Q: What does DFT-PBEsol give for the (100) surface plane of InAl2NP2 in Imm2 (film thickness 3.8 Å)?
A: The electron affinity (EA) is 3.5 eV.

Task: estimate the DFT (r2SCAN) result for Se on the Mg site (Se_{Mg}) in magnesium tetraboride in Pnma (1 in every 8 substituted).
Answer: a-axis length 5.500 Å, b-axis lattice constant 4.385 Å, unit-cell parameter c 7.532 Å, average distance from the dopant site to its 5 nearest neighbors 2.419 Å and atomic volume change ΔΩ/Ω_0 2.259 %

Task: estimate the r2SCAN+rVV10 result for a neutral missing Ca atom (v_{Ca}) in CaLaCo4 in F-43m (24 atoms/cell).
Answer: density of states within about 0.4 eV of the Fermi energy 0.811 states/eV per atom, spin polarisation in the vicinity of the Fermi level -65.68 %, total spin moment per cell 20.49 μB and largest atomic spin magnetic moment 1.889 μB

Task: estimate the N12 result for the (110) surface plane of Pt3Sn2 in Pnma (film thickness 8.9 Å).
Answer: vacuum work function 4.4 eV

Task: estimate the PBEsol+SOC result for protactinium tetrachloride in I4_1/amd (remark: doubtful).
Answer: largest atomic spin magnetic moment 0.493 μB and max. abs. orbital moment on a single atom 1.054 μB

Task: estimate the SevenNet-l3i5 (machine-learned potential) result for Cs2AgCuBr3Cl3 in Fmm2.
Answer: S-wave velocity of the polycrystalline material 1.264 km s⁻¹ and elastic Debye temperature θ_D 132.6 K

Task: estimate the TM result for BaSrFe4Se8 in P4/m (remark: not the ground state).
Answer: density of states within about 0.4 eV of the Fermi energy 0.484 states/eV per atom, spin polarisation in the vicinity of the Fermi level 73.84 % and largest atomic spin magnetic moment 2.636 μB

Task: estimate the DFT-PBEsol result for LaRuIrP2 in P4/nmm.
Answer: density of states within about 0.2 eV of the Fermi energy 0.360 states/eV per atom, G_Hill 92.39 GPa, aggregate Young's modulus Y (VRH) 237.5 GPa, second-order elastic constant C11 315.3 GPa, second-order elastic constant C12 136.8 GPa and second-order elastic constant C13 118.3 GPa

Q: What does DFT (r2SCAN) give for a neutral missing Zn atom (v_{Zn}) (site 1 of 2) in CaPt2Zn in C2/m (36 atoms/cell)?
A: The density of states within about 0.4 eV of the Fermi energy is 0.374 states/eV per atom.

Q: What does rVV10 give for a two-dimensional crystal of TiNbSe in P4/nmm (layer number N = 1)?
A: The density of states within about 0.2 eV of the Fermi energy is 0.655 states/eV per atom.

Task: estimate the hybrid DFT (HSE06) result for a neutral missing Y atom (v_{Y}) in Y3PdIn5 in P31m (27 atoms/cell).
Answer: density of states within about 0.4 eV of the Fermi energy 0.326 states/eV per atom

Q: What does SevenNet-l3i5 (machine-learned potential) give for NiAgF2 in R-3m?
A: The cell volume per atom is 16 Å³ per atom.

Q: What does DFT-PBEsol give for HfZrSi2 in Pmc2_1?
A: The cell volume per atom is 17 Å³ per atom.

Task: estimate the DFT (r2SCAN) result for a neutral missing Ga atom (v_{Ga}) (site 1 of 2) in Ga6AlAs7 in R3 (42 atoms/cell) (remark: doubtful).
Answer: calculated largest energy gap near the Fermi level 1.081 eV

Task: estimate the DFT (r2SCAN) result for Sn on the Al site (Sn_{Al}) in antiperovskite Sm3AlC (1 in every 8 substituted).
Answer: density of states within about 0.4 eV of the Fermi energy 1.917 states/eV per atom, spin polarisation in the vicinity of the Fermi level 52.79 %, total spin moment per cell 133.2 μB and largest atomic spin magnetic moment 5.317 μB

Task: estimate the HSE12s result for the (11-20) surface plane of LaHfAu2Ga2 in P-6m2 (film thickness 4.4 Å).
Answer: density of states within about 0.2 eV of the Fermi energy 1.007 states/eV per atom